3C-silicon carbide, Si monovacancy, 3C polytype, charge -1, spin 3/2, about Td symmetry, nucleus: Si with 4 C at 1.88 to 1.89 Å, 4.65 Å from the atom with the most spin, mean of 12 alike by HSE06 hybrid DFT (remark: the isotropic part lacks core polarization) => weakest principal silicon-29 hyperfine coupling -0.82 MHz, intermediate-magnitude principal value of the ²⁹Si hyperfine tensor -0.86 MHz, largest-magnitude principal value of the ²⁹Si hyperfine tensor -1.74 MHz
beta-silicon nitride, pair made of Si on the N site and a N monovacancy, charge -3, spin 1/2, on the N site with 3 Si at a mean 1.74 Å and the N site with 3 Si at a mean 1.74 Å, about C1 symmetry, nucleus: Si with 3 N at 1.75 to 1.80 Å and 1 Si at 2.18 Å, 5.21 Å from the atom with the most spin by HSE06 hybrid DFT (remark: the isotropic part lacks core polarization) => weakest principal silicon-29 hyperfine coupling -44.5 MHz, intermediate-magnitude principal value of the ²⁹Si hyperfine tensor -46.7 MHz, largest-magnitude principal value of the ²⁹Si hyperfine tensor -54.3 MHz